Al2Ga2NP3(010) surface [Cm, no. 8], 5.5 Å film | PBEsol | ionization potential 5.34 eV
Zn2MgP2(11-20) surface [P-3m1, no. 164], 3.9 Å film | HSE06 | ionization potential 5.44 eV
TeSe2 [R-3m], sheet, 2 layers | HISS | ionization potential 5.97 eV
Al5P2AsSb2(11-20) surface [R3m, no. 160], 4.1 Å film | PBEsol | ionization potential 5.55 eV
GaZn2AgS4, (100)-oriented film, about 11 Å thick ({110} on the underlying tetragonal axes), with Se for the outermost S | HISS+SOC | ionization potential 6.74 eV
Ga2InAs2Sb(100) surface [I-4m2, no. 119], 6.3 Å film | r²SCAN | ionization potential 4.86 eV
AuAsTe(001) surface [C2/m, no. 12], 13.1 Å film | mTASK | ionization potential 4.33 eV
LaBaNO(11-20) surface [R3m, no. 160], 5.7 Å film | HISS | ionization potential 2.89 eV
Mo2WSe6, neutral antisite Se on the Mo sublattice (site 1 of 2) in a sheet, 27-atom cell | AM05 | ionization potential 4.89 eV
Cs2TeCl4I2(101) surface [I4/mmm, no. 139], 18.8 Å film | PBEsol | ionization potential 5.73 eV
MgS2(11-20) surface [R-3m, no. 166], 5.9 Å film | r2SCAN+D4 | ionization potential 5.00 eV
ZnSeF(100) surface [C2, no. 5], 17.0 Å film | PBEsol | ionization potential 5.79 eV